DFT results

| compound | theory | remark | result |
|---|---|---|---|
| Fm-3m Rb2Se(110) on Pm-3m CsPbCl3(110) | r2SCAN+rVV10 with HSE06 band edges | - | valence band lineup (Rb2Se measured from CsPbCl3) 0.178 eV; conduction band lineup (Rb2Se measured from CsPbCl3) 1.26 eV |
| PbI2(0001) [P6_3mc] [4H polytype] on Ge(111) [Fd-3m] | r2SCAN+rVV10 with HSE06 band edges | - | valence band lineup (PbI2 measured from Ge) -2.14 eV; conduction band lineup (PbI2 measured from Ge) -0.614 eV |
| I-42d CdSnAs2(100) on I-42d AgAlSe2(101) | r2SCAN+rVV10 with HSE06 band edges | - | valence band lineup (CdSnAs2 measured from AgAlSe2) 0.600 eV; conduction band lineup (CdSnAs2 measured from AgAlSe2) -1.52 eV |
| La2Si2O7(011) [P2_1/c] on GdTaO4(001) [P2/c] | r2SCAN+rVV10 with HSE06 band edges | 4f levels left out | valence band lineup (La2Si2O7 measured from GdTaO4) -0.273 eV; conduction band lineup (La2Si2O7 measured from GdTaO4) 1.07 eV |
| KI(100) [Fm-3m] on SrCaSn(100) [Pnma] | r2SCAN+rVV10 with HSE06 band edges | - | valence band lineup (KI measured from SrCaSn) -3.28 eV; conduction band lineup (KI measured from SrCaSn) 0.807 eV |
| Pnma Ca2SiO4(010) on I-42d CuBSe2(101) | r2SCAN+rVV10 with HSE06 band edges | - | valence band lineup (Ca2SiO4 measured from CuBSe2) -3.88 eV; conduction band lineup (Ca2SiO4 measured from CuBSe2) -0.298 eV |
| Fm-3m KI(100) on P43212 ZnP2(001) | r2SCAN+rVV10 with HSE06 band edges | - | valence band lineup (KI measured from ZnP2) -2.21 eV; conduction band lineup (KI measured from ZnP2) 0.379 eV |
| KMgF3(110) [Pm-3m] on CaP(10-10) [P-62m] | r2SCAN+rVV10 with HSE06 band edges | - | valence band lineup (KMgF3 measured from CaP) -6.82 eV; conduction band lineup (KMgF3 measured from CaP) 1.95 eV |